Calculated properties

SnGe4SiN8 in Pm
functional: r²SCAN
volume per atom: 13 Å³/atom

Zr₂InN in No. 194, under biaxial strain of +1.6% in the (0001) plane
functional: r²SCAN
unit-cell parameter a: 3.346 angstrom
unit-cell edge length c: 14.70 angstrom
mass density: 7.252 g/cm³
average nearest-neighbor distance ⟨d_NN⟩: 2.496 angstrom
shortest N–neighbor distance in the first coordination shell: 2.287 angstrom
longest center-to-vertex distance in the N coordination polyhedron: 2.287 angstrom
experimental value: unstrained Zr2InN (MAX phase, P63/mmc): a = 3.27, c = 14.83 Å; unstrained Zr2InN (P63/mmc): density 7.53 g/cm³ (theoretical density from lattice parameters)

Ca4PdS6 in R-3c
functional: HSE06@PBE
theoretical direct gap E_g,dir: 1.333 eV

EuMnAlIn₂ in No. 123
functional: GGA-PBEsol
volume per atom: 23 Å³/atom

NaCl₃ in No. 166, under uniaxial strain of +1% in the [1-100] direction
functional: HSE
theoretical VBM–CBM gap: 3.7 eV

Y₄Ir₇Pb₆ in No. 229, uniaxial [001] strain of +1%, laterally clamped
functional: r²SCAN
average nearest-neighbor distance ⟨d_NN⟩: 2.862 angstrom
shortest Ir–neighbor distance in the first coordination shell: 2.773 angstrom
longest center-to-vertex distance in the Ir coordination polyhedron: 3.155 angstrom

CrPt in No. 51, under biaxial strain of -1% in the (001) plane
functional: GGA-PBEsol
electronic density of states near the Fermi level (within about 0.4 eV): 0.837 states/eV per atom
largest local magnetic moment (spin contribution): 1.383 Bohr magnetons
energy difference ΔE with respect to the unstrained lattice: 4.211 meV per atom
average in-plane stress (tensile positive): -5.250 GPa
experimental value: unstrained CrPt (CuAuI type, P4/mmm): ordered moment 2.24 μB (for Cr, 300 K, atomically ordered)

GeSi4C4Sn in Cm
functional: LAK
remark: doubtful: it includes the strain energy of another functional's geometry
ΔE_f: 0.3 eV atom⁻¹

Pd₃In in No. 221, under biaxial strain of +3.6% in the (110) plane, other dimensions fixed
functional: GGA-PBEsol
electronic density of states near the Fermi level (within about 0.2 eV): 0.875 states/eV per atom
average electron speed at the Fermi level: 3.316 10⁵ m/s
energy difference ΔE with respect to the unstrained lattice: 41.72 meV per atom
average in-plane stress (tensile positive): 11.04 GPa

Ti₂S₂TeSe in No. 26
functional: rev-vdW-DF2
electronic density of states near the Fermi level (within about 0.4 eV): 0.405 states/eV per atom

Nb₄VRh₅ in No. 123, under biaxial strain of +1.5% in the (001) plane
functional: GGA-PBEsol
electronic density of states near the Fermi level (within about 0.2 eV): 0.927 states/eV per atom
average in-plane stress (tensile positive): 5.071 GPa

TiAlTa₂O₈ in No. 3
functional: MACE-MPA-0 (machine-learned potential)
ΔE_f: -3.1 eV atom⁻¹

Mo₃VSe₃Te₅ in No. 156, at 6 GPa
functional: r2SCAN+rVV10
volume strain ε_V: -10.21 %

ZrSnSe₂Te₂ in No. 164, under biaxial strain of -1.5% in the (0001) plane
functional: HSE06+D3(BJ)
theoretical VBM–CBM gap: 0.0 eV

Eu₂PBr in No. 166, under uniaxial strain of +2% in the [11-20] direction
functional: GGA-PBEsol
net magnetization: 3.5 μB per atom

VSn3Se8 in P2/m
functional: r2SCAN+rVV10
volume per atom: 25 Å³/atom

RbKMgSnTe4 in P422
functional: MACE-MPA-0 (machine-learned potential)
bulk elastic modulus: 14 GPa

Cs₂MnF₄ in No. 139
functional: GGA-PBEsol
remark: not the ground state
ΔE_f: -2.6 eV atom⁻¹

Co₈NiAg in No. 156, under biaxial strain of +1% in the (11-20) plane
functional: GGA-PBEsol
electronic density of states near the Fermi level (within about 0.2 eV): 0.817 states/eV per atom
spin polarisation of the electronic states near the Fermi level: -61.37 %
largest local magnetic moment (spin contribution): 1.676 Bohr magnetons
energy difference ΔE with respect to the unstrained lattice: 2.397 meV per atom
average in-plane stress (tensile positive): 3.615 GPa

Ni5Cu7 in P3m1, +2.4% biaxial strain in the (0001) plane
functional: GGA-PBEsol
remark: doubtful
energy difference ΔE with respect to the unstrained lattice: 13.53 meV per atom

C₁₈H₈N₄O₂ in No. 12, under uniaxial strain of +1% in the [100] direction
functional: r2SCAN+D3(BJ)
remark: doubtful
electron band mass: 1.45 m0

fcc Ir in No. 225, under biaxial strain of +3% in the (110) plane, other dimensions fixed
functional: r²SCAN
electronic density of states near the Fermi level (within about 0.2 eV): 0.999 states/eV per atom
average electron speed at the Fermi level: 7.306 10⁵ m/s
energy difference ΔE with respect to the unstrained lattice: 66.69 meV per atom
average in-plane stress (tensile positive): 23.04 GPa

In₇GaSb₅As₃ in No. 156, at 2 GPa
functional: HSE
theoretical VBM–CBM gap: 0.0 eV

Mo₃WSe₈ in No. 160
functional: HSE06+D3
unit-cell parameter a: 6.535 angstrom
unit-cell edge length c: 19.66 angstrom
mass density: 7.559 g/cm³
average nearest-neighbor distance ⟨d_NN⟩: 2.507 angstrom

Co₅Pd₄Ni in No. 156
functional: r²SCAN
electronic density of states near the Fermi level (within about 0.2 eV): 0.845 states/eV per atom
spin polarisation of the electronic states near the Fermi level: -68.58 %
largest local magnetic moment (spin contribution): 2.116 Bohr magnetons

GeBiSbSe₄ in No. 8
functional: rev-vdW-DF2
volume per atom: 27 Å³/atom

Cd₂SnGeP₄ in No. 40
functional: r²SCAN
mass density: 4.606 g/cm³
average nearest-neighbor distance ⟨d_NN⟩: 2.417 angstrom
unit-cell parameter a: 8.237 angstrom
lattice constant b: 8.231 angstrom
unit-cell edge length c: 11.49 angstrom
avg. NN distance at the P site (4 neighbors): 2.511 angstrom

WPt₅ in No. 123
functional: MACE-MPA-0 (machine-learned potential)
ΔE_f: -0.2 eV atom⁻¹

MnGe₂ in No. 123, ferromagnetic
functional: DFT-LDA
net magnetization: 0.1 μB per atom

VNO₂F₆ in No. 65, at 0.5 GPa
functional: HSE06+D3
volume per atom: 13 Å³/atom

Co₃Ni₂Cu₂ in No. 160
functional: r²SCAN
ΔE_f: 0.0 eV atom⁻¹

hexagonal Ni₃Sn, under uniaxial strain of +1% in the [11-20] direction
functional: r²SCAN
unit-cell parameter a: 5.250 angstrom
unit-cell edge length c: 4.200 angstrom
mass density: 9.702 g/cm³
average nearest-neighbor distance ⟨d_NN⟩: 2.540 angstrom
shortest Ni–neighbor distance in the first coordination shell: 2.512 angstrom
longest center-to-vertex distance in the Ni coordination polyhedron: 2.772 angstrom
experimental value: unstrained Ni3Sn (Ni3Sn type, P63/mmc): a = 5.29 Å (low-temperature form)